Calculated properties

At the r²SCAN+U level, CrVO4 in C2/m shows a G of 59 GPa and a Young modulus of 158 GPa.
According to DFT (r2SCAN), Mn3P in I-4 has a G of 62 GPa and a Young modulus of 147 GPa.
At the r²SCAN+rVV10 level, LiNdOTe in P4/nmm shows a G of 38 GPa and a Young modulus of 94.6 GPa.
At the DFT (r2SCAN) level, rhombohedral Hf2MoAl3 in #166 shows a G of 100 GPa and a Young modulus of 245 GPa.